Computed values

crystal, space group, case, functional, result
Zn2InGaO5, P63/mmc, (11-20) surface, DFT-r2SCAN, γ_surf 1.23 J/m2
Y₃Si₄, No. 71, -, DFT-r2SCAN, volume 20.5 Å³ per atom